| formula | case | method | remark | ΔE_rxn (electronic) [eV] | free energy change of the reaction at 200 °C, 1 bar of each gas [eV] | free energy change of the reaction at 300 °C, 1 bar of each gas [eV] | free energy change of the reaction at 400 °C, 1 bar of each gas [eV] |
|---|---|---|---|---|---|---|---|
| the reaction Co(CO)3(NO)(g) + 2 SiH4(g) → CoSi2(s) + 3 CO(g) + 4 H2(g) + NO(g) | - | RPBE//rev-vdW-DF2 | this method missed its lab check, putting depositions too far uphill | 2.27 | -0.95 | -1.55 | -2.15 |
| the reaction Ni(iPr-amd)2(g) + 2 SiH3CH3(g) → NiSi2(s) + 2 CH3CH(CH3)NC(CH3)NC(CH3)CH3(g) + 3 H2(g) + 2 CH4(g) | iPr-amd: N,N'-diisopropylacetamidinate | r2SCAN+rVV10//rev-vdW-DF2 | this method missed its lab check, putting depositions too far uphill | -0.90 | -3.77 | -4.30 | -4.83 |